Computed values

Calculations on the dissociation of adsorbed Hf(NH2)I4 into adsorbed Hf(NH2)I3 and I on the Hf/N-terminated HfN(100) surface with r2SCAN+rVV10//rev-vdW-DF2 (remark: this method puts whole depositions too far uphill) yield a reaction energy with each species adsorbed separately of -1.03 eV. Calculations on Ta substituting for Si at the Σ11 (113)[1-10] symmetric tilt grain boundary in fluorite NiSi2 (substituting on the most open Si site, one solute atom per 0.72 nm²) with r2SCAN (remark: not checked against measurements; the solute relaxes over 1 Å off that site) yield a segregation energy from its most stable form, off the lattice sites beside an empty Si site, in bulk NiSi2 (negative if bound) of -0.09 eV. Calculations on Be on Ga's site next to P on N's site in wurtzite GaN (P63mc) (charge 0, Cs symmetry, local vibrational mode: the highest of 6, mainly a stretch of P-Be, in a phonon gap) with r2SCAN (remark: its lab check passed, but had no case like this) yield a harmonic vibrational wavenumber of 524 cm^-1. Calculations on Bi on La's site in hexagonal La2O3 (P-3m1) (charge +1, spin 1/2, about C3v symmetry, nucleus: O with 5 La at 2.53 to 2.77 Å, 3.15 Å from the atom with the most spin, mean of 3 alike) with r2SCAN on HSE06 geometries (remark: this charge is never the stable one; in a test radical the isotropic part was over 25% off the all-electron value) yield an isotropic ¹⁷O HFCC of -13.1 MHz and a ¹⁷O anisotropic hfi parameter (A∥ − a)/2 of -12.0 MHz. With HSE06 on r2SCAN geometries, we obtain for an O atom (neighbours Zn at 1.95 Å (which has 4 O), Zn at 2.02 Å (4 O), Zn at 2.03 Å (4 O), Zn at 2.34 Å (3 O); 2.5 Å from the defect) at an O vacancy holding one H (charge -1; as H on metal; the missing O was bonded to 1 In and 3 Zn; nearest metals Zn at 1.7 Å, Zn at 1.9 Å, In at 2.1 Å, Zn at 2.6 Å and Zn at 2.9 Å) in amorphous In-Zn oxide (In:Zn = 1:5) (remark: such values missed their lab check; a learned potential made the glass; it may ionize in a larger cell; metals trap two of the electrons, and in HSE06 such forms are almost never as stable as charge +1) a C_Q (e²qQ/h) of ¹⁷O of 4.86 MHz and a quadrupole asymmetry parameter η of 0.39. With optB88-vdW//rev-vdW-DF2, we obtain for the reaction Ru(cymene)(chd)* → Ru(cymene)* + chd* on Ru(10-15) precovered with 11.8 H per nm² (1.69 nm² cell, chd: 1,3-cyclohexadiene, cymene: p-cymene) (remark: the same calculation in rev-vdW-DF2 missed its lab check on clean surfaces' barriers; the barrier may be far too high, as the path may not begin at the reactant's lowest pose) an ETS − E(gas-phase reactant) of -2.90 eV and a TS energy shift, covered minus clean surface, gas-referenced of 2.22 eV. Calculations on a surface Si atom (bonded to 2 Si and Ge, and to Si of the adsorbate; 0.5 Å below the adsorbate-free surface's top heavy atom) beside reacted Si2H6 (split into SiH3 (on Si) and SiH3 (on Ge)) on buckled-dimer Si0.5Ge0.5(100)p(2×2) surface without adsorbates (0.82 nm⁻² coverage) with r2SCAN on r2SCAN+rVV10 geometries (remark: one random arrangement of the alloy; other products may be lower) yield a Si Bader charge (ground state) of -0.01 e and a Si Bader charge (core-hole state, incl. hole charge) of -1.29 e. Calculations on H at an interstitial site near the interface between HfO2/SiO2 and strained Si0.75Ge0.25(001) (in-plane lattice parameter of Si) (located 1.3 Å into the amorphous SiO2 film from interface 1, the upper (001) Si0.75Ge0.25 surface, attached to 1 Si at charge +1 and to 1 Si at charge -1) with HISS (remark: one site in one model; its rebonding leaves an atom further out short of a bond; not converged with the cell's size; the same calculation in HSE06 missed its lab check) yield an effective electron correlation energy, U_eff, of the defect in charge state 0 of -0.16 eV. With HSE06 on r2SCAN geometries, we obtain for an H atom (neighbours Ga at 1.61 Å (which has 4 O), Zn at 1.87 Å (4 O); nearest O at 2.43 and 2.46 Å) at an O vacancy with one H 2.5 Å away (charge -1; as H on metal; the missing O was bonded to 2 Ga and 2 Zn; the metals nearest to the vacant site are Zn at 1.6 Å, Ga at 2.1 Å, Ga at 2.2 Å, Zn at 2.4 Å and Ga at 3.6 Å) in a-Ga-Zn-O (cation ratio Ga:Zn = 2:1) (remark: such values missed their lab check, which had only other elements; a learned potential made the glass; metals trap two of the electrons) a C_Q(²H) of 0.080 MHz and a quadrupole asymmetry parameter η of 0.22. Calculations on Ni on Ga's site in Ga3AlP4 (P-43m) (an ordered alloy) with HSE06 (remark: this method missed its lab check on levels) yield a photoluminescence linewidth at room temperature for recombination of a valence-band hole with the defect in charge state -2 of 0.23 eV. Calculations on a Si atom (bonded to 4 O, and to N of the surface) of intact adsorbed Si(OEt)4 on clean β-Si3N4(0001) surface (0.67 nm⁻² coverage) with r2SCAN+rVV10 (remark: the surface is metastable, as it has a lower form; partly dissociated, with a bond stretched by over 18%) yield a shortest Si–O bond of 1.63 Å, a max. Si-O bond distance of 1.99 Å, a silicon–nitrogen bond distance to the surface of 1.75 Å and a height h above the top non-H atom of the adsorbate-free slab of 1.4 Å. With r2SCAN, we obtain for an In atom (neighbours O at 2.05, 2.10, 2.14, 2.40 and 2.49 Å; nearest metal Ga at 3.15 Å; 2.13 Å from the defect) at an O vacancy holding one H (charge 0; as H on metal; the missing O was bonded to 2 In and 2 Ga; nearest metals Ga at 2.0 Å, In at 2.1 Å, Ga at 2.2 Å, In at 2.2 Å and Zn at 3.4 Å) in amorphous In-Ga-Zn-O (In:Ga:Zn = 2:3:1) (remark: a learned potential made the glass; it may ionize in a larger cell; this form is never the stable one in HSE06) a s-orbital spin population in the atom's PAW sphere of 0.024 electrons, an atomic p spin population (PAW sphere) of 0.008 electrons and an atomic d spin population ρd within the PAW radius of 0.003 electrons.